DFT results

We ran HSE06 on r2SCAN geometries on an O atom (bonded to 1 In, 1 Ga and 1 Zn at 1.83 to 2.04 Å) in amorphous phase of InGaZnO4 (270 K/ps quench) (no defects, quench #5) (remark: such values missed their lab check; a learned potential made the glass) and found that its ¹⁷O quadrupolar coupling constant C_Q is 5.09 MHz.